First-principles data

ordered Sc0.5In0.5N [#115] was studied in mBJ, where its mh* (harmonic average over directions) equals 1.181 mₑ.